CoTi [Pm-3m], Ge_Co, site fraction 1/16
functional: PBEsol
remark: doubtful
lattice constant a: 2.952 Å
⟨d⟩ from the doped site to its 8 NNs: 2.628 Å
lattice volume change on a per-atom basis: 1.204 %

bismuth oxytelluride (Bi2O2Te) [I4/mmm], Mg_Bi, 25% Mg-doped
functional: r2SCAN
lattice constant a: 3.887 Å
c-axis lattice parameter: 13.39 Å
⟨d⟩ from the doped site to its 4 NNs: 2.045 Å
lattice volume change on a per-atom basis: -0.583 %

ZnNiPtHf [I-4m2]
functional: r2SCAN
lattice constant a: 3.982 Å
c-axis lattice parameter: 7.484 Å
theoretical density: 13.93 g/cm3
average nearest-neighbour interatomic distance: 2.732 Å
smallest interatomic separation: 2.732 Å

Ta4Mo3 [R-3m], Ti substituting for Ta (site 1 of 2), 1 in 16
functional: r2SCAN
lattice constant a: 4.560 Å
c-axis lattice parameter: 19.65 Å
⟨d⟩ from the doped site to its 14 NNs: 2.983 Å
lattice volume change on a per-atom basis: -0.240 %

GaBN2 [P3m1]
functional: HSE06
lattice constant a: 2.876 Å
c-axis lattice parameter: 4.767 Å
theoretical density: 5.278 g/cm3
average nearest-neighbour interatomic distance: 1.649 Å
smallest interatomic separation: 1.502 Å

Y4ZnAl, (101) film, about 10 Å thick
functional: PBEsol
lattice constant a: 3.512 Å
b: 12.91 Å
average nearest-neighbour interatomic distance: 3.034 Å
thickness between the outermost atoms: 8.835 Å

PtSe4 [P2_1/c]
functional: r²SCAN+D3(BJ)
lattice constant a: 6.626 Å
b: 4.972 Å
c-axis lattice parameter: 6.889 Å
theoretical density: 7.481 g/cm3
average nearest-neighbour interatomic distance: 2.386 Å
lattice parameter β (conventional cell): 91.82 degrees

MgCa2BaSe4 [Cmcm], I_Se (next to 2 Mg), 12.5% I-doped
functional: r2SCAN
lattice constant a: 4.280 Å
b: 14.86 Å
c-axis lattice parameter: 14.85 Å
⟨d⟩ from the doped site to its 2 NNs: 2.917 Å
lattice volume change on a per-atom basis: 4.388 %

double perovskite WFeLaNaO6, Lu_La, site fraction 1/4
functional: r2SCAN
lattice constant a: 5.488 Å
b: 5.539 Å
c-axis lattice parameter: 7.843 Å
⟨d⟩ from the doped site to its 8 NNs: 2.401 Å
lattice volume change on a per-atom basis: -1.355 %

SnGeSi10 [Pmm2]
functional: r2SCAN
lattice constant a: 3.921 Å
b: 3.921 Å
c-axis lattice parameter: 16.71 Å

Al2Pt2Ba [I4/mmm]
functional: r2SCAN
lattice constant a: 4.240 Å
c-axis lattice parameter: 12.04 Å
theoretical density: 8.919 g/cm3
average nearest-neighbour interatomic distance: 2.697 Å
smallest interatomic separation: 2.514 Å

GaAg3Te4 [I-42m]
functional: r2SCAN
lattice constant a: 6.237 Å
c-axis lattice parameter: 12.67 Å